DFT results

HSE06 gives Si incorporated on the Al sublattice next to Ti incorporated on the Al sublattice (Si$_\text{Al}$–Ti$_\text{Al}$) in aluminum nitride (charge -1, spin 3/2, about C1 symmetry, nucleus: Al with 4 N at 1.80 to 1.90 Å, 3.19 Å from the atom with the most spin) a ²⁷Al nuclear quadrupole coupling constant (NQCC) of -5.82 MHz, an EFG asymmetry parameter η of 0.40, a Voronoi spin population of the atom of 0.017 electrons, an integrated s spin density inside the atomic PAW sphere of 0.005 electrons, a p-projected spin magnetization within the atom's PAW sphere of 0.005 electrons and a d contribution to the site's PAW-sphere spin magnetisation of 0.002 electrons. r²SCAN-D4//ωB97X-D3(BJ) predicts that BCl$_{2}$(NC$_{4}$H$_{8}$)(g) dissociating to BCl$_{2}$(g) and NC$_{4}$H$_{8}$(g) (ligand: pyrrolidino) (remark: not checked against measurements) has a ΔE$_{diss}$(0 K) of 4.99 eV.